Calculated properties

orthorhombic CsS in Immm by hybrid DFT (HSE06) => theoretical lowest direct bandgap 2.947 eV